## Sb in Pm-3m
PET-OMAD-S (machine-learned potential) results
remark: doubtful: it includes the strain energy of another functional's geometry
energy relative to the R-3m structure: 21.58 meV/atom